DFT results

When perovskite MgGeO3 (Pnma) is calculated with rev-vdW-DF2, the energy relative to the P4mm structure is -209.7 meV/atom.